formula & system & method & remark & potential energy V (zero for the slab at rest with the projectile far away) [eV] \\
\hline
free-standing single-layer graphene & one impact of a neutral 5 eV H atom, θ = 0°, trajectory passing 1.10 Å from one outermost C and 1.11 Å from a second outermost C, substrate at 0 K, snapshot at the projectile's peak force & RPBE on r2SCAN geometries & not checked against measurements; one trajectory, not a mean & 3.52 \\